Simulation summary

P on Ge's site next to Sb on Si's site in zinc-blende SiGe (space group F-43m) (an ordered alloy, charge +1, spin 1/2, about C3v symmetry, nucleus: Si with 4 Ge at 2.40 Å, 5.83 Å from the atom with the most spin, mean of 3 alike) was studied in PBEsol on HSE06 geometries, where its net unpaired spin inside the atomic Voronoi polyhedron equals 0.014 electrons.